| formula | method | remark | thermochemical threshold energy at 0 K [eV] |
|---|---|---|---|
| gas-phase dissociative electron attachment e⁻ + HfCl2(OEt) → HfCl2 + OEt⁻ | r2SCAN-D4//ωB97X-D3(BJ) | not checked against measurements | 3.81 |
| the gas-phase dissociative ionization e⁻ + HfH(NMe2) → HfH + NMe2⁺ + 2 e⁻ | r2SCAN-D4//ωB97X-D3(BJ) | not checked against measurements; the spin-orbit correction may lower a closed shell slightly too much; a ground state's spin is unsure; the ion is taken intact, though it has a lower isomer | 12.62 |